formula & case & theory & remark & integrated spin density on the CH$_{3}$ fragment (Hirshfeld partitioning) & lowest spin population on any one CH$_{2}$ group from Hirshfeld analysis & highest Hirshfeld spin density on any one CH$_{2}$ group & Hirshfeld ρ$_{s}$(P) & Hirshfeld spin per OH unit & Hirshfeld atomic spin population of the O with no bonded H neighbors \\
\hline
gaseous BuPO3H2⁻ & doublet, anion of: butylphosphonic acid & ωB97X-D3(BJ) & more diffuse functions might bind the anion more; the ion is at best metastable & 0.00 & 0.02 & 0.16 & 0.18 & 0.30 & 0.01 \\